First-principles data

P42/nmc tetragonal Hf0.5Zr0.5O2 containing 3.12% lutetium and 3.12% tantalum on the metal sites, σ = 0, single SQS configuration, Hf15Zr15LuTaO64 by r2SCAN+rVV10 (remark: not checked against measurements) -> shortest pseudocubic lattice parameter 5.064 angstrom, intermediate edge length of the pseudocubic cell 5.067 angstrom, longest edge of the pseudocubic cell 5.193 angstrom
interstitial H in amorphous In-Ga-Zn oxide (In:Ga:Zn = 3:2:1), 174-atom sample no. 3, Fermi level at the conduction band minimum, against ½H2 by HISS (remark: a learned potential made the glass; not checked against measurements) -> E_f at the most stable site (q = +1) -0.93 eV, lowest formation energy over sites at charge -1, considering only hydride configurations at -1 0.52 eV
monoclinic hafnium dioxide, interstitial cobalt (Co_i), charge +1, spin 1, about Ci symmetry, nucleus: Co with 4 O at 2.00 to 2.04 Å and 2 Hf at 2.48 Å, part of the defect and with the most spin by DD-PBE0 on HSE06 geometries (remark: transition-metal guests' couplings missed their lab check; the orbital term is left out, and may be large) -> ⁵⁹Co isotropic hyperfine parameter a -107 MHz, anisotropic ⁵⁹Co hyperfine parameter b (A∥ = a + 2b) 45.0 MHz
amorphous InGaZnO4 generated with a cooling rate of 3 K/ps, In atom (neighbours O at 2.08, 2.11, 2.21, 2.25, 2.42 and 2.46 Å; nearest metal Ga at 3.18 Å; 5.35 Å from the defect) at an O vacancy (charge +1; the missing O was bonded to 2 In, 1 Ga and 1 Zn; nearest metals Zn at 1.8 Å, In at 2.0 Å, Ga at 2.1 Å, In at 3.1 Å and Ga at 3.6 Å) by LAK on r2SCAN geometries (remark: a learned potential made the glass; it may ionize in a larger cell; this form is never the stable one in HSE06) -> s-like net spin within the atom's PAW radius 0.003 electrons, p-orbital spin population in the atom's PAW sphere 0.001 electrons, d contribution to the atomic spin moment inside the PAW sphere 0.000 electrons
reactant complex of the gas-phase abstraction Ru(C6H6)(chd) + NH2 → Ru(cyclo[CH2CHCHCHCHCH])(C6H6) + NH3, doublet; chd: 1,3-cyclohexadiene by ωB97X-D3(BJ) -> C-H internuclear distance for the bond broken in going from reactants to products 1.10 angstrom, MBO of the C–H bond that breaks in the reaction 0.94, N–H distance (bond formed in the reaction) 5.40 angstrom, Mayer bond order of the new N–H bond made by the reaction 0.00
vitreous Nb2O5, one H2 molecule, static geometry at the minimum-energy site of one simulation cell, centre 2.79 Å from the closest atom of the guest-free glass, closest contact H···O = 2.54 Å by r2SCAN+rVV10 (remark: a learned potential made the glass) -> net molecular charge (Bader) 0.00 e, molecular bond length 0.747 angstrom, maximum displacement magnitude among the glass matrix atoms 0.05 angstrom, glass strain energy 0.01 eV
the reaction Mo(PF3)6(g) + 18 HCHO(g) → Mo(s) + 18 CO(g) + 6 PH3(g) + 18 HF(g) by rev-vdW-DF2 (remark: this method missed its lab check, putting depositions too far uphill) -> ΔE_elec of reaction 18.92 eV, reaction Gibbs energy at 200 °C with all gaseous species at partial pressures of 1 bar 0.75 eV, reaction Gibbs energy at 300 °C with all gaseous species at partial pressures of 1 bar -2.62 eV, reaction Gibbs energy at 400 °C with all gaseous species at partial pressures of 1 bar -6.00 eV
amorphous phase of In-Ga-Zn-O with 1:1:2 cation stoichiometry, Ga atom (neighbours O at 1.82, 1.85 and 1.86 Å; nearest metal Ga at 3.04 Å; 1.89 Å from the defect) with the most spin in its sphere at an O vacancy holding one H (charge 0; as H on metal; the missing O was bonded to 2 Ga and 1 Zn; nearest metals Ga at 1.9 Å, Zn at 2.5 Å, Ga at 2.7 Å, Zn at 3.1 Å and Zn at 3.2 Å) by HSE06 on r2SCAN geometries (remark: not checked against measurements; a learned potential made the glass; this method's Ga and In couplings were 30 to 70% too small in two measured radicals; the isotropic part lacks core polarization; this form is never the stable one in HSE06) -> Ga-69 isotropic HFCC 2113 MHz, ⁶⁹Ga principal HFCC (smallest in magnitude) 2036 MHz, principal ⁶⁹Ga HFCC (middle in magnitude) 2038 MHz, principal ⁶⁹Ga HFCC (largest in magnitude) 2266 MHz
SiOCH, modeled as methylated amorphous SiO2 with 2.8 Si-CH3 and 1.4 OH per nm², diethyl sulfide adsorbed, in-plane cell area 1.45 nm² by r2SCAN+rVV10 (remark: not checked against measurements; one patch of a glass that a learned potential made; the slab may have a lower form) -> adsorption energy for molecular (undissociated) adsorption, negative if favourable -0.73 eV
Ir [Fm-3m], W on Ir's site at the 1/2⟨110⟩ 60° dislocation, Burgers vector 1/2⟨110⟩, line along ⟨110⟩, glide plane (111), one defect per 8.1 Å of line by DFT (PBEsol) -> nearest-neighbor distance of W at the dislocation core 2.66 angstrom, Löwdin atomic charge of W at the dislocation core 0.22 e, separation between the most favourable binding site and the centre of the dislocation core 4.7 angstrom, percentage excess in Voronoi volume at its preferred site in the pristine core 4.3 %
single Ta atom on freestanding pristine monolayer 1H-MoSe2, as adsorbed by r2SCAN+rVV10 -> atoms-in-molecules (AIM) charge on Ta 0.85 e, m_Hirshfeld(Ta) 2.72 Bohr magnetons, net spin moment 5 Bohr magnetons, nearest-neighbor Ta–Se distance 2.49 angstrom, nearest-neighbor Ta–Mo distance 3.15 angstrom
the gas-phase dissociative electron attachment e⁻ + HfCl3(NH2) → HfCl2(NH2)⁻ + Cl by CCSD(T)//ωB97X-D3(BJ) (remark: not checked against measurements) -> thermochemical threshold at 0 K 4.15 eV
gaseous IrI⁻, quartet, anion of: iridium monoiodide by ωB97X-D3(BJ) (remark: a ground state's spin is unsure) -> Hirshfeld charge of the iridium atom -0.52 e, Hirshfeld charge of the iodine atom -0.48 e, Hirshfeld spin on Ir 2.77, Hirshfeld spin on I 0.23
Si-doped m-ZrO2 (space group P21/c), 6.25 cat.% Si, with uncompensated O vacancies at 3.12% of O sites, σ = 0, single SQS configuration, Zr30Si2O62 by hybrid DFT (HSE06) (remark: not checked against measurements) -> shortest pseudocubic lattice parameter 5.137 angstrom, intermediate edge length of the pseudocubic cell 5.176 angstrom, longest edge of the pseudocubic cell 5.353 angstrom
BaPdSn3 [I4mm], r2SCAN structure by PBEsol + Boltzmann transport with a constant relaxation time (remark: the same calculation in r2SCAN missed its lab check on Hall coefficients for a constant mean free path; a component's sign depends on the scattering that is assumed) -> ordinary R_H at 295 K (H ∥ a, low-field limit, negative if electron-like) 2.80 ×10⁻¹⁰ m³/C, low-field ordinary Hall coeff. (295 K, B ∥ c, n-type negative) 5.54 ×10⁻¹⁰ m³/C, direction-averaged ordinary low-field Hall coefficient R_H at 295 K (negative for electrons) 3.72 ×10⁻¹⁰ m³/C
Gd impurity replacing Hf at the 180° DW on (100) in the polar o-phase (Pca2_1) of HfO2, tetragonal mode preserved across the wall, polar layers in registry, charge state -1, defect at (0, 0, 0) in the nonpolar parent cell, one defect per 51 Å² of wall, wall motion with O remaining inside its cation tetrahedron by r2SCAN on r2SCAN+rVV10 geometries (remark: not checked against measurements; depends on the cell's width) -> barrier to domain-wall motion in the defect-free reference, same wall area 0.321 eV
Σ29 (730)[001] symmetric tilt grain boundary in diamond-cubic Si by DFT (r2SCAN) (remark: not checked against measurements) -> σ_GB (grain boundary energy) 0.561 J/m², grain boundary expansion (excess volume per unit area) 0.08 angstrom
monoclinic zirconium oxide [P2_1/c], interstitial carbon (C_i), charge +3, spin 1/2, about C1 symmetry, nucleus: Zr with 7 O at 2.03 to 2.25 Å and 1 C at 2.65 Å, 2.65 Å from the atom with the most spin by r2SCAN on HSE06 geometries (remark: this charge is never the stable one; the sign means little, as η is near 1) -> ⁹¹Zr quadrupole coupling constant C_Q -35.0 MHz
RhCl(PF3) on Rh(111) by optB88-vdW//rev-vdW-DF2 (remark: the same calculation in rev-vdW-DF2 missed its lab check) -> E_form (ref. Rh(s), HCl(g), HF(g), PH3(g), H2(g)) -3.43 eV
B- and P-doped silica glass with B:P:Si = 3:2:14 (simulated as Si28B6P4O75), reaction B-O + H2O → B-OH + H-O of one molecule with one B-O bond, at one 1.36 Å bond picked for a low transition state, with the attacked B bonded to 3 O, and the leaving O to 1 B and 1 Si at an angle of 160° to the bond, at the transition state by r2SCAN+rVV10 (remark: the glass is a bond-switching model) -> imaginary-mode wavenumber with the rest of the host held rigid 1100 cm-1, separation between the B under attack and the departing O 1.70 angstrom, distance between the attacked B and the O of the molecule 1.48 angstrom, d(O_molecule–H_transferred) 1.25 angstrom, distance d(O–H) between the leaving and transferred atoms 1.19 angstrom
amorphous Al2O3 film on amorphous In3GaZn2O8, Ga atom (bonded to 6 O at 1.87 to 2.28 Å; 3.1 Å from the defect's centre; at the interface) at an O vacancy (charge 0; 2.8 Å into the amorphous In3GaZn2O8 from the interface) in a stack by PBEsol ΔSCF on HSE06 geometries (remark: atoms' shifts narrowly missed their lab check; one small model of the interface; includes a wider rearrangement of the stack) -> ΔBE(Ga 2p), final-state component, w.r.t. avg. BE inside defect-free a-In3GaZn2O8 0.13 eV
clean distorted cubic TaN(100) surface with an adsorbed Ni_3 cluster, best structure from the search, no reaction with the substrate by DFT (PBEsol) (remark: the same calculation in r2SCAN+rVV10 missed its lab check; a soft, vacancy-free slab, unlike the real crystal) -> cluster binding energy per atom vs. separated adatoms on the surface (positive = bound) 0.50 eV, detachment energy of one atom to an isolated adatom 0.66 eV, energy per atom relative to the bulk metal 1.00 eV, energy released per atom on forming the adsorbed cluster from free gas-phase atoms (positive if exothermic) 4.46 eV
Al6Re [Cmcm] by DFT (PBEsol) -> cell length a 7.5871 angstrom, lattice constant b 6.5779 angstrom, lattice constant c 8.998 angstrom
aqueous-phase [Fe(CH3N5)2(OH)2(H2O)2]+, distorted octahedral, sextet, ligand bound by 2 ring N, protonated at ring N ×2; ligand, in any protonation state: 5-aminotetrazolate by B3LYP-D4/C-PCM with no outer waters -> r(O–H) for the most positive H 0.972 angstrom, vibrational zero-point energy 541.7 kJ/mol, iron coordination number (CN) 6